When MoSi2-type TaNi2(001) on top of cubic BaO(100) is calculated with r2SCAN+rVV10, the shortest distance across is 1.93 Å and the interface dipole is 3.81 eV.
When β-Ta2N(10-10) on top of tetragonal Zn3P2(001) is calculated with r2SCAN+rVV10, the shortest distance across is 2.45 Å and the interface dipole is -0.17 eV.
We ran r2SCAN+rVV10 on hexagonal Ta2AlC(0001) on top of hexagonal AcCl3(10-10) and found that its shortest distance across is 2.54 Å and its interface dipole is 1.03 eV.
We ran r2SCAN+rVV10 on cubic LaMg(100) on top of cubic HfPdSn(100) and found that its shortest distance across is 2.94 Å and its interface dipole is -1.52 eV.
We ran r2SCAN+rVV10 on orthorhombic Cu3Sn(001) on top of trigonal Ag2BaS2(10-11) and found that its shortest distance across is 2.54 Å and its interface dipole is 0.99 eV.
We ran r2SCAN+rVV10 on Fm-3m Co2FeSi(110) on Cc Ga2Se3(010) and found that its shortest distance across is 2.42 Å and its interface dipole is 0.75 eV.
We ran r2SCAN+rVV10 on tetragonal SrMoO4(001) on top of rhombohedral LaAlO3(01-12) and found that its shortest distance across is 2.38 Å.
We ran r2SCAN+rVV10 on rhombohedral SrCeN2(10-14) on top of orthorhombic Sr3GeO(010) and found that its shortest distance across is 2.33 Å and its interface dipole is -0.24 eV.
We ran r2SCAN+rVV10 on Cmce Ba5Sb4(100) on Pn-3m SiC2N4(100) and found that its shortest distance across is 2.47 Å.
When L21 Co2FeSi(110) on top of palmierite-type Ba3V2O8(01-12) is calculated with r2SCAN+rVV10, the shortest distance across is 1.96 Å and the interface dipole is 2.41 eV.
We ran r2SCAN+rVV10 on hexagonal Sr(0001) on top of rhombohedral CaUO4(01-12) and found that its shortest distance across is 2.37 Å and its interface dipole is -1.73 eV.
We ran r2SCAN+rVV10 on tetragonal TiAlN2(001) [rock salt (100)] on top of monoclinic As2S3(010) and found that its shortest distance across is 2.29 Å and its interface dipole is -3.35 eV.
We ran r2SCAN+rVV10 on rhombohedral Ni3C(10-14) on top of orthorhombic InBr(010) and found that its shortest distance across is 2.40 Å and its interface dipole is 0.52 eV.
When Im-3m Nb(100) on I-42m Zr3GeO8(001) is calculated with r2SCAN+rVV10, the shortest distance across is 2.04 Å and the interface dipole is -0.31 eV.
We ran r2SCAN+rVV10 on MAX-phase Ti2AlN(0001) on top of rhombohedral KTbS2(0001) and found that its shortest distance across is 3.74 Å and its interface dipole is 2.79 eV.
When cubic AcH2(111) on top of orthorhombic GeS(001) is calculated with r2SCAN+rVV10, the shortest distance across is 2.90 Å and the interface dipole is -2.04 eV.
We ran r2SCAN+rVV10 on P213 CoSi(110) on Fd-3m Lu2Sn2O7(110) and found that its shortest distance across is 1.66 Å and its interface dipole is 1.63 eV.
When tetragonal WSi2(110) on top of orthorhombic Cs2S3(110) is calculated with r2SCAN+rVV10, the shortest distance across is 2.38 Å and the interface dipole is 1.62 eV.
We ran r2SCAN+rVV10 on perovskite Ti3AlN(100) on top of α-SrBr2(001) and found that its shortest distance across is 2.58 Å and its interface dipole is 0.68 eV.
We ran r2SCAN+rVV10 on Pm-3m LiTl(110) on F-43m AlSb(110) and found that its shortest distance across is 2.78 Å and its interface dipole is -0.97 eV.
We ran r2SCAN+rVV10 on Pm-3m ScPt(110) on P213 RuGe(110) and found that its shortest distance across is 2.48 Å and its interface dipole is -1.40 eV.
When α-Al(100) on top of tetragonal InGaAs2(112) [zincblende (110)] is calculated with r2SCAN+rVV10, the shortest distance across is 2.48 Å and the interface dipole is -0.03 eV.
When monoclinic Ta2Te3(20-1) on top of trigonal Pr2O2Se(0001) is calculated with r2SCAN+rVV10, the shortest distance across is 3.14 Å and the interface dipole is 0.22 eV.
We ran r2SCAN+rVV10 on tetragonal Ni3P(100) on top of tetragonal InGaAs2(100) [zincblende (110)] and found that its shortest distance across is 2.21 Å and its interface dipole is 0.12 eV.
We ran r2SCAN+rVV10 on tetragonal CuAl2(211) on top of rhombohedral RbNdO2(10-14) and found that its shortest distance across is 1.77 Å and its interface dipole is 2.65 eV.
When hexagonal AlB2(0001) on top of hexagonal MoSe2(0001) is calculated with r2SCAN+rVV10, the shortest distance across is 3.36 Å and the interface dipole is 0.78 eV.
When hexagonal NiSb(0001) on top of monoclinic LaNbO4(22-1) is calculated with r2SCAN+rVV10, the shortest distance across is 1.83 Å and the interface dipole is 0.98 eV.
When bcc Cr(110) on top of cubic LaAlO3(110) is calculated with r2SCAN+rVV10, the shortest distance across is 2.03 Å and the interface dipole is 0.99 eV.
We ran r2SCAN+rVV10 on cubic TmMg(110) on top of tetragonal AgInSe2(101) and found that its shortest distance across is 2.55 Å and its interface dipole is -1.62 eV.
We ran r2SCAN+rVV10 on marcasite-type CuSe2(010) on top of orthorhombic MgGeN2(010) and found that its shortest distance across is 1.88 Å and its interface dipole is 1.40 eV.
We ran r2SCAN+rVV10 on tetragonal CoPt(100) on top of orthorhombic Y3GaO6(110) and found that its shortest distance across is 2.09 Å and its interface dipole is 1.35 eV.
We ran r2SCAN+rVV10 on P6/mmm ScB2(10-11) on Fm-3m RbI(110) and found that its shortest distance across is 2.95 Å and its interface dipole is 1.31 eV.